According to GGA-PBEsol, Ni8AgAu in P2/m has an average volume per atom of 12 Å3/atom.
According to GGA-PBEsol, BaCu4As2 in Cmmm has a density of states within about 0.2 eV of the Fermi energy of 0.381 states/eV per atom, a modulus of rigidity (Hill average) of 29.76 GPa, a Hill Young's modulus EH of 78.46 GPa, a Hill-averaged Poisson ratio of 0.318, a longitudinal sound velocity vl (polycrystalline) of 3.926 km s⁻¹ and a polycrystalline transverse sound velocity of 2.027 km s⁻¹.